DFT results

CuAu-I ordered In0.5Ga0.5As in P-4m2, arsenic–gallium divacancy (VAs–VGa), In and Ga in alternate (001) planes (the real alloy is mostly random), charge -2, atom: Ga with 3 As at 2.41 Å, 3.0 Å from the defect by HSE06 ΔSCF on r²SCAN geometries (remark: such values missed their lab check, which had only other elements; one k-point can split like atoms by about 0.3 eV) -> Ga 2p binding energy shift with respect to the pristine bulk 0.14 eV
amorphous 2:1:2 indium-gallium-zinc oxide, Ga atom (with a share of the trapped electrons; neighbours O at 1.90, 1.91 and 1.92 Å; nearest metal Ga at 2.57 Å; 1.36 Å from the defect) at an O vacancy (charge 0; the missing O was bonded to 2 Ga and 1 Zn; nearest metals Ga at 1.4 Å, Ga at 1.7 Å, Zn at 2.0 Å, Zn at 3.0 Å and In at 3.2 Å) by HSE06 ΔSCF on r²SCAN geometries (remark: not checked against measurements; a learned potential made the glass) -> Ga 2p chemical shift in binding energy, referenced to the average of all Ga sites in the defect-free film -0.02 eV
amorphous HfO2/amorphous InGaZn4O7 heterostructure, Ga atom (bonded to 3 O at 1.80 to 1.87 Å and 1 F at 1.91 Å; bonded to the added F; 0.4 Å into the amorphous InGaZn4O7 from the interface) at an O vacancy with added F (charge +1; 0.3 Å into the amorphous InGaZn4O7 from the interface) in a stack by HSE06 ΔSCF (remark: atoms' shifts narrowly missed their lab check; one small model of the interface) -> gallium 2p binding energy minus its average over the interior of the amorphous InGaZn4O7 lacking the defect 0.45 eV
amorphous 1:1:2 indium-gallium-zinc oxide, Ga atom (neighbours O at 1.85, 1.86 and 1.88 Å; H at 1.70 Å; nearest metal Ga at 3.14 Å; 1.7 Å from the defect) at an O vacancy holding one H (charge +1; as H on metal; the missing O was bonded to 2 Ga and 1 Zn; nearest metals Ga at 1.8 Å, Ga at 2.1 Å, Ga at 3.2 Å, Zn at 3.4 Å and Zn at 3.4 Å) by HSE06 ΔSCF on r²SCAN geometries (remark: not checked against measurements; a learned potential made the glass; includes a lasting rearrangement of the glass; without the cell's charged background, about 0.2 eV higher per unit of positive charge) -> Ga 2p chemical shift in binding energy, referenced to the average of all Ga sites in the defect-free film 0.66 eV
amorphous HfO2/amorphous InGa3Zn2O8 heterostructure, Ga atom (bonded to 5 O at 1.82 to 2.03 Å; 4.1 Å from the defect's centre; 2.2 Å into the amorphous InGa3Zn2O8 from the interface) at C on O's site with added H (charge +4; spin moment 1 μB; 1.0 Å into the amorphous InGa3Zn2O8 from the interface) in a stack by r²SCAN ΔSCF on HSE06 geometries (remark: atoms' shifts narrowly missed their lab check; one small model of the interface; the mean of any spin-split line; includes a wider rearrangement of the stack; atoms move off their sites; a lower structure may be missing) -> ΔBE (Ga 2p, same atom, with defect minus without) 0.49 eV
amorphous 2:1:3 indium-gallium-zinc oxide, Ga atom (with a share of the trapped electrons; neighbours O at 1.89, 1.93 and 1.96 Å; nearest metal In at 2.83 Å; 1.55 Å from the defect) at an O vacancy (charge 0; the missing O was bonded to 1 In, 2 Ga and 1 Zn; nearest metals Ga at 1.5 Å, In at 1.9 Å, Zn at 2.0 Å, Ga at 2.4 Å and In at 3.2 Å) by HSE06 ΔSCF on r²SCAN geometries (remark: not checked against measurements; a learned potential made the glass) -> Ga 2p chemical shift in binding energy, referenced to the average of all Ga sites in the defect-free film -0.54 eV
amorphous SiO2 layer on beta-Ga2O3(-201), Ga atom (bonded to 6 O at 1.87 to 2.12 Å; 2.5 Å into the β-Ga2O3 from the interface) in a stack by r²SCAN ΔSCF on HSE06 geometries (remark: atoms' shifts narrowly missed their lab check; one small model of the interface) -> Ga 2p CLS vs. the average BE in the β-Ga2O3 interior -0.16 eV
amorphous form of InGaZnO4, Ga atom (with a share of the trapped electrons; neighbours O at 1.84, 1.88 and 1.89 Å; nearest metal In at 2.63 Å; 2.2 Å from the defect) at an O vacancy holding one H (charge -1; as H on metal; the missing O was bonded to 1 In and 3 Ga; nearest metals Ga at 2.0 Å, Ga at 2.2 Å, Ga at 2.5 Å, In at 2.5 Å and In at 2.9 Å) by r²SCAN ΔSCF (remark: not checked against measurements; a learned potential made the glass; metals trap two of the electrons, and in HSE06 such forms are almost never as stable as charge +1; without the cell's charged background, about 0.2 eV higher per unit of positive charge) -> Ga 2p chemical shift in binding energy, referenced to the average of all Ga sites in the defect-free film -0.28 eV
amorphous 1:2:1 indium-gallium-zinc oxide, Ga atom (neighbours O at 1.81, 1.81 and 1.91 Å; H at 1.60 Å; nearest metal Zn at 2.72 Å; 1.6 Å from the defect) at an O vacancy holding two H (charge 0; as two H on metals; the missing O was bonded to 1 In, 2 Ga and 1 Zn; nearest metals Ga at 1.8 Å, Ga at 2.1 Å, In at 2.1 Å, Zn at 2.6 Å and Zn at 3.6 Å) by r²SCAN ΔSCF (remark: not checked against measurements; a learned potential made the glass) -> Ga 2p chemical shift in binding energy, referenced to the average of all Ga sites in the defect-free film -0.04 eV
HfZrO4 in Pc, Ga on Hf's site next to N on O's site, polar orthorhombic phase, Hf and Zr in alternate (001) planes, charge -2, on the O site with 2 Hf at 2.12 to 2.24 Å and 2 Zr at 2.15 to 2.26 Å, atom: Ga with 4 O at 1.94 to 2.30 Å and 1 N at 1.95 Å, part of the defect by r²SCAN ΔSCF (remark: such values missed their lab check, which had only other elements) -> Ga 2p BE shift referenced to the gallium-on-hafnium defect with charge -1 -0.42 eV, initial-state term of ΔEB(Ga 2p) (reference: Ga on the Hf site, defect charge -1) -0.25 eV, core-hole screening contribution to the Ga 2p binding-energy shift with respect to substitutional Ga_Hf with charge -1 -0.17 eV
amorphous gallium zinc oxide with an atomic Ga:Zn ratio of 1:5, Ga atom (neighbours O at 1.82, 1.83, 1.85 and 1.94 Å; nearest metal Zn at 2.99 Å; 3.6 Å from the defect) at interstitial H (charge +1; as a hydroxyl; nearest metals Zn at 2.6 Å, Zn at 2.7 Å, Zn at 2.8 Å, Zn at 3.0 Å and Zn at 3.0 Å) by r²SCAN ΔSCF (remark: not checked against measurements; a learned potential made the glass; includes a lasting rearrangement of the glass; without the cell's charged background, about 0.2 eV higher per unit of positive charge) -> Ga 2p chemical shift in binding energy, referenced to the average of all Ga sites in the defect-free film -0.18 eV
amorphous 2:3:1 indium-gallium-zinc oxide, metal with a share of the trapped electrons at an O vacancy (charge 0) by LAK ΔSCF on r²SCAN geometries (remark: not checked against measurements; a learned potential made the glass) -> mean Ga 2p core-level binding-energy shift over 7 Ga sites (relative to the Ga mean in the defect-free film) -0.39 eV, minimum Ga 2p core-level binding-energy shift over 7 Ga sites (relative to the Ga mean in the defect-free film) -0.79 eV, Ga 2p core-level binding energy shift relative to the Ga average in the defect-free film (maximum over 7 sites where the atom is Ga) -0.05 eV, 1σ spread of the Ga 2p core-level binding-energy shift over 7 sites where that atom is Ga 0.30 eV
amorphous In-Ga oxide (In:Ga = 1:5), Ga atom (neighbours O at 1.81, 1.82, 1.85 and 1.91 Å; nearest metal Ga at 3.17 Å; 2.41 Å from the defect) at interstitial H (charge +1; as a hydroxyl; nearest metals Ga at 2.3 Å, Ga at 2.4 Å, Ga at 2.5 Å, In at 3.1 Å and In at 3.2 Å) by r²SCAN ΔSCF (remark: not checked against measurements; a learned potential made the glass; without the cell's charged background, about 0.2 eV higher per unit of positive charge) -> Ga 2p chemical shift in binding energy, referenced to the average of all Ga sites in the defect-free film -0.01 eV
amorphous Al2O3/amorphous InGaZnO4 heterostructure, Ga atom (bonded to 4 O at 1.88 to 2.13 Å and 1 N at 1.95 Å; bonded to the added N; 1.1 Å into the amorphous InGaZnO4 from the interface) at an O vacancy with added N (charge 0; spin moment 1 μB; 0.6 Å into the amorphous InGaZnO4 from the interface) in a stack by HSE06 ΔSCF (remark: atoms' shifts narrowly missed their lab check; one small model of the interface; the mean of any spin-split line) -> gallium 2p binding energy minus its average over the interior of the amorphous InGaZnO4 lacking the defect 0.01 eV
gallium arsenide (GaAs), nitrogen–vacancy defect pair (NAs–VAs), charge +1, atom: Ga with 1 N at 1.97 Å and 2 As at 2.45 Å, 2.0 Å from the defect by PBEsol ΔSCF on r²SCAN geometries (remark: such values missed their lab check, which had only other elements; one k-point can split like atoms by about 0.3 eV; less sure, as charge may have moved towards the hole) -> Ga 2p binding energy shift with respect to the pristine bulk 0.93 eV
amorphous form of Ga2O3, Ga atom (with a share of the trapped electrons; neighbours O at 1.90, 1.94, 2.07 and 2.34 Å; nearest metal Ga at 2.46 Å; 1.66 Å from the defect) at an O vacancy (charge 0; the missing O was bonded to 3 Ga; nearest metals Ga at 1.1 Å, Ga at 1.7 Å, Ga at 2.6 Å, Ga at 3.1 Å and Ga at 3.5 Å) by r²SCAN ΔSCF (remark: not checked against measurements; a learned potential made the glass) -> Ga 2p chemical shift in binding energy, referenced to the average of all Ga sites in the defect-free film 0.03 eV